Within r2SCAN, YIn6GaN8 (space group P3m1) is found to have a computed min. direct gap of 0.488 eV.

RhAsSe (space group P213) (biaxially strained by -0.75% in the (111) plane) was studied in LDA, where its computed min. direct gap equals 1.259 eV.

TeAsI (space group P3m1) was studied in LDA, where its computed min. direct gap equals 1.081 eV.

stannite CuZn2InS4 was studied in r2SCANh, where its computed min. direct gap equals 1.908 eV.

Within HSE06, YTlS2 (space group R-3m) is found to have a computed min. direct gap of 3.266 eV.

MgLa2HfO6 (space group R-3) (on the lattice of MgLa2GeO6) was studied in SOGGA11, where its computed min. direct gap equals 4.797 eV.

Within DD-PBE0, BaAg2SnS2Se2 (space group C2) (biaxially strained by -2% in the (001) plane) is found to have a computed min. direct gap of 1.723 eV.

Within DSH, Mg3ZnSeTe3 (space group Cm) is found to have a computed min. direct gap of 3.111 eV.